Calculated properties

| crystal | space group | method | first-neighbor distance r(Sc–S) [angstrom] | first-neighbor distance r(Bi–S) [angstrom] |
|---|---|---|---|---|
| ScBiS₂ | P1 | r2SCAN+rVV10 | 2.51 | 2.66 |